At the transition-state theory on r2SCAN+rVV10 level, the reaction Ru(EtCp)2 → Ru(EtCp)* + EtCp* (Ru(EtCp)2 = bis(ethylcyclopentadienyl)ruthenium) on a-HfO2 with a surface OH coverage of 6.7 per nm² (in-plane cell area 1.19 nm², pressure of the gas 10 Pa) (remark: this method missed its lab check on sticking probabilities; crowded by its periodic images; one patch of a glass that a learned potential made; the saddle may be that of another motion; with estimated vibrations) shows a log10 of the prefactor of the reaction from the adsorbed state in s⁻¹ (250 °C) of 11.8 and a log10 of the rate constant of the reaction from the adsorbed state in s⁻¹ (250 °C) of -17.7.
At the RPBE on rev-vdW-DF2 geometries level, one Zr atom on a free-standing trigonal-prismatic (1H) NbS2 monolayer lacking one S atom in the upper face and the S atom directly beneath it (remark: not checked against measurements) shows a barrier to pass through the sheet from where it lands of 1.92 eV.
At the r2SCAN level, O-site Cl in amorphous In-Zn mixed oxide ([In]:[Zn] = 1:2) (original local environment of the O site: 2 Zn at 2.02 and 2.22 Å, 2 In at 2.09 and 2.13 Å) (remark: a learned potential made the glass; not checked against measurements; one site in one model; may include the glass's own relaxation; the ion has left its site, so it's more like an interstitial near a neutral vacancy; in a larger cell the conduction band may take its electrons) shows a transition level below conduction band (+1/-1) of -0.43 eV.
According to r2SCAN, migration of the Si interstitial in corundum (Al2O3) (path: the lowest for long-range travel within one plane, charge 0) (remark: a rival form or path lies close; not checked against measurements) has a migration barrier at a hydrostatic volume change of -1.5% of 2.073 eV, a migration barrier at a hydrostatic volume change of +1.5% of 2.275 eV, a migration barrier at -2% biaxial strain in the (001) plane of 2.576 eV, a migration barrier at +2% biaxial strain in the (001) plane of 1.732 eV, a migration barrier at -1% strain under uniaxial stress along [100] in the most favourable orientation of 2.152 eV and a migration barrier at +1% strain under uniaxial stress along [100] in the most favourable orientation of 2.009 eV.